the gas-phase reaction B(NEtMe)3 → B(NEtMe)2 + NEtMe was studied in PBE0-D3(BJ) (remark: not checked against measurements), where its bond dissociation enthalpy (BDE) at 298 K equals 432.2 kJ/mol and its entropy of reaction, ΔS_rxn (T = 298 K, P = 1 bar) equals 224 J/(mol K).
Within CCSD(T)//PBE0-D3(BJ), the gas-phase reaction InBr3(PH3) → InBr3 + PH3 is found to have a bond dissociation enthalpy (BDE) at 298 K of 60.4 kJ/mol.
Within CCSD(T)//PBE0-D3(BJ), the gas-phase reaction TeH(tBu) → TeH + tBu (remark: spin-orbit coupling is treated only roughly) is found to have a bond dissociation enthalpy (BDE) at 298 K of 207.0 kJ/mol.
the gas-phase reaction In(MeCp)3 → In(MeCp)2 + MeCp was studied in PBE0-D3(BJ) (remark: not checked against measurements; a species has a lower, rearranged form), where its bond dissociation enthalpy (BDE) at 298 K equals 193.7 kJ/mol and its entropy of reaction, ΔS_rxn (T = 298 K, P = 1 bar) equals 218 J/(mol K).
the gas-phase reaction GeMe3Cl → GeMe2Cl + Me was studied in r2SCAN-D4//PBE0-D3(BJ), where its bond dissociation enthalpy (BDE) at 298 K equals 308.8 kJ/mol.
Within CCSD(T)//PBE0-D3(BJ), the gas-phase reaction Pt(CO)3(SMe2) → Pt(CO)3 + Me2S (remark: not checked against measurements) is found to have a bond dissociation enthalpy (BDE) at 298 K of 38.4 kJ/mol.
Within ωB97M(2)//PBE0-D3(BJ), the gas-phase reaction WI2 → WI + I is found to have a bond dissociation enthalpy (BDE) at 298 K of 313.6 kJ/mol.
Within r2SCAN-D4//PBE0-D3(BJ), the gas-phase reaction NbI2 → NbI + I (remark: not checked against measurements) is found to have a bond dissociation enthalpy (BDE) at 298 K of 336.8 kJ/mol.
the gas-phase reaction TiCl4(py) → TiCl4 + pyridine (py: pyridine) was studied in PBE0-D3(BJ) (remark: not checked against measurements), where its bond dissociation enthalpy (BDE) at 298 K equals 63.0 kJ/mol and its entropy of reaction, ΔS_rxn (T = 298 K, P = 1 bar) equals 155 J/(mol K).
the gas-phase reaction TaI → Ta + I was studied in ωB97M(2)//PBE0-D3(BJ) (remark: spin-orbit coupling is treated only roughly; a ground state's spin is unsure), where its bond dissociation enthalpy (BDE) at 298 K equals 252.8 kJ/mol.
the gas-phase reaction GaCl2(acac) → GaCl(acac) + Cl (acac: acetylacetonato) was studied in ωB97M(2)//PBE0-D3(BJ) (remark: not checked against measurements), where its bond dissociation enthalpy (BDE) at 298 K equals 439.7 kJ/mol.
the gas-phase reaction S(OEt)2 → S(OEt) + OEt was studied in ωB97M(2)//PBE0-D3(BJ) (remark: not checked against measurements), where its bond dissociation enthalpy (BDE) at 298 K equals 270.3 kJ/mol.
the gas-phase reaction Bi(nPr)Cl2 → BiCl2 + nPr was studied in ωB97M(2)//PBE0-D3(BJ) (remark: not checked against measurements), where its bond dissociation enthalpy (BDE) at 298 K equals 209.9 kJ/mol.
the gas-phase reaction Hf(CF3)Cl3 → HfCl3 + CF3 was studied in ωB97M-V//PBE0-D3(BJ) (remark: not checked against measurements), where its bond dissociation enthalpy (BDE) at 298 K equals 303.2 kJ/mol, its Gibbs free energy change of the reaction at 298 K and 1 bar equals 252 kJ/mol, its Gibbs free energy change of the reaction at 500 K and 1 bar equals 216 kJ/mol and its Gibbs free energy change of the reaction at 700 K and 1 bar equals 180 kJ/mol.
the gas-phase reaction Rh(hfac)(cod) → Rh(cod) + hfac (cod: 1,5-cyclooctadiene, hfac: hexafluoroacetylacetonato) was studied in r2SCAN-D4//PBE0-D3(BJ) (remark: not checked against measurements), where its bond dissociation enthalpy (BDE) at 298 K equals 469.9 kJ/mol.
Within ωB97M-V//PBE0-D3(BJ), the gas-phase reaction In(OiPr)3 → In(OiPr)2 + OiPr (remark: not checked against measurements) is found to have a bond dissociation enthalpy (BDE) at 298 K of 305.3 kJ/mol, a Gibbs free energy change of the reaction at 298 K and 1 bar of 245 kJ/mol, a Gibbs free energy change of the reaction at 500 K and 1 bar of 201 kJ/mol and a Gibbs free energy change of the reaction at 700 K and 1 bar of 157 kJ/mol.
Within PBE0-D3(BJ), the gas-phase reaction Ga(OMe) → Ga + OMe (remark: not checked against measurements) is found to have a bond dissociation enthalpy (BDE) at 298 K of 376.8 kJ/mol and an entropy of reaction, ΔS_rxn (T = 298 K, P = 1 bar) of 105 J/(mol K).
the gas-phase reaction MoOBr3 → MoBr3 + O was studied in CCSD(T)//PBE0-D3(BJ) (remark: not checked against measurements), where its bond dissociation enthalpy (BDE) at 298 K equals 592.0 kJ/mol.
Within CCSD(T)//PBE0-D3(BJ), the gas-phase reaction PCl → P + Cl is found to have a bond dissociation enthalpy (BDE) at 298 K of 307.0 kJ/mol.
the gas-phase reaction CoCp(CO)(NCMe) → CoCp(CO) + MeCN (NCMe: acetonitrile) was studied in ωB97M(2)//PBE0-D3(BJ) (remark: this method missed its lab check; far from the other functionals; a ground state's spin is unsure), where its bond dissociation enthalpy (BDE) at 298 K equals 184.2 kJ/mol.
the gas-phase reaction Zr(NMe2)4(OMe2) → Zr(NMe2)4 + Me2O was studied in r2SCAN-D4//PBE0-D3(BJ) (remark: not checked against measurements), where its bond dissociation enthalpy (BDE) at 298 K equals 40.2 kJ/mol.
the gas-phase reaction CoF2 → CoF + F was studied in CCSD(T)//PBE0-D3(BJ) (remark: the program warned about an electronic state; a large T1 diagnostic), where its bond dissociation enthalpy (BDE) at 298 K equals 533.8 kJ/mol.
the gas-phase reaction PCl2Br → PCl2 + Br was studied in ωB97M(2)//PBE0-D3(BJ), where its bond dissociation enthalpy (BDE) at 298 K equals 256.3 kJ/mol.
Within PBE0-D3(BJ), the gas-phase reaction GaCl2(NHtBu) → GaCl2 + NHtBu (remark: not checked against measurements) is found to have a bond dissociation enthalpy (BDE) at 298 K of 323.0 kJ/mol and an entropy of reaction, ΔS_rxn (T = 298 K, P = 1 bar) of 179 J/(mol K).
Within r2SCAN-D4//PBE0-D3(BJ), the gas-phase reaction W(OMe)6 → W(OMe)5 + OMe (remark: not checked against measurements) is found to have a bond dissociation enthalpy (BDE) at 298 K of 336.1 kJ/mol.
Within ωB97M(2)//PBE0-D3(BJ), the gas-phase reaction SbCl3(SMe2) → SbCl3 + Me2S (remark: not checked against measurements) is found to have a bond dissociation enthalpy (BDE) at 298 K of 36.8 kJ/mol.
the gas-phase reaction Hf(NiPr2)(OMe)3 → Hf(OMe)3 + NiPr2 was studied in ωB97M-V//PBE0-D3(BJ) (remark: not checked against measurements), where its bond dissociation enthalpy (BDE) at 298 K equals 378.1 kJ/mol, its Gibbs free energy change of the reaction at 298 K and 1 bar equals 310 kJ/mol, its Gibbs free energy change of the reaction at 500 K and 1 bar equals 261 kJ/mol and its Gibbs free energy change of the reaction at 700 K and 1 bar equals 213 kJ/mol.
Within ωB97M(2)//PBE0-D3(BJ), the gas-phase reaction TiCl(OiPr)3 → TiCl(OiPr)2 + OiPr (remark: not checked against measurements) is found to have a bond dissociation enthalpy (BDE) at 298 K of 411.5 kJ/mol.
Within PBE0-D3(BJ), the gas-phase reaction Sr(OiPr)2 → Sr(OiPr) + OiPr (remark: not checked against measurements) is found to have a bond dissociation enthalpy (BDE) at 298 K of 362.6 kJ/mol and an entropy of reaction, ΔS_rxn (T = 298 K, P = 1 bar) of 155 J/(mol K).
the gas-phase reaction TaO(OH)3 → TaO(OH)2 + OH was studied in CCSD(T)//PBE0-D3(BJ) (remark: not checked against measurements), where its bond dissociation enthalpy (BDE) at 298 K equals 529.6 kJ/mol.
the gas-phase reaction Mg(NMe2)2 → Mg(NMe2) + NMe2 was studied in r2SCAN-D4//PBE0-D3(BJ) (remark: not checked against measurements), where its bond dissociation enthalpy (BDE) at 298 K equals 248.1 kJ/mol.
Within ωB97M-V//PBE0-D3(BJ), the gas-phase reaction InMe2(CF3) → InMe2 + CF3 (remark: not checked against measurements) is found to have a bond dissociation enthalpy (BDE) at 298 K of 281.0 kJ/mol, a Gibbs free energy change of the reaction at 298 K and 1 bar of 235 kJ/mol, a Gibbs free energy change of the reaction at 500 K and 1 bar of 202 kJ/mol and a Gibbs free energy change of the reaction at 700 K and 1 bar of 170 kJ/mol.